Computed values

Crystal  Symmetry  Theory  Largest atomic spin magnetic moment [μ_B]
VInF3  Pm-3m  DFT (PBEsol)  2.486